Computed values

HSE06 predicts that substitutional Si on an Hf site near the amorphous HfO2/amorphous InGaZnO4 interface (2.5 Å from interface 2 in a-HfO2, coordinated by 6 O) (remark: one site in one model; a metastable level; includes a wider rearrangement of the stack; involves a charge at which the stack's own anions bond to each other; this method missed its lab check) has a Fermi level above the amorphous InGaZnO4 VBM at which charge states +2 and +1 have equal formation energy of 2.01 eV, an E_CBM(a-InGaZnO4) − ε(+2/+1) of 0.62 eV, a Fermi level above the amorphous HfO2 VBM at which charge states +2 and +1 have equal formation energy of 1.54 eV and an E_CBM(a-HfO2) − ε(+2/+1) of 4.01 eV.

TASK predicts that substitutional Zn on an Al site near the amorphous Al2O3/amorphous InGaZnO4 interface (2.0 Å from interface 2 in a-Al2O3, coordinated by 4 O) (remark: one site in one model; one charge is only metastable; the glass itself may hold the carrier; involves a charge at which the stack's own anions bond to each other; not converged with the cell's size; the same calculation in HSE06 missed its lab check) has a Fermi level above the amorphous InGaZnO4 VBM at which charge states +1 and 0 have equal formation energy of -0.31 eV and a Fermi level above the amorphous InGaZnO4 VBM at which charge states +1 and -1 have equal formation energy of -0.03 eV.

TASK predicts that an O vacancy with added N near the interface of amorphous SiO2 on amorphous InGaZnO4 (model 2) (0.5 Å into the amorphous SiO2 from interface 2) (remark: one site in one model; includes a wider rearrangement of the stack; an unsure charge correction; the same calculation in HSE06 missed its lab check) has a Fermi level above the amorphous InGaZnO4 VBM at which charge states +4 and +3 have equal formation energy of 0.20 eV.